Simulation summary

| compound | symmetry | system | theory | DOS within ~0.4 eV of E_F [states/eV per atom] |
|---|---|---|---|---|
| Hf4Sb2AsP | P-3m1 | neutral As-on-P antisite, 32-atom cell | DFT (PBEsol) | 0.248 |